First-principles data

compound  space group  system  method  remark  result
CrN  I4/mmm  Mn-on-Cr substitution, 1-in-16 replacement  vdW-DF-cx  doubtful: it includes the strain energy of another functional's geometry  substitution energy E$_{sub}$ 0.46 eV
Ta$_{4}$Ru  C2/m  -  r2SCAN  -  average volume per atom 16.9 A^3/atom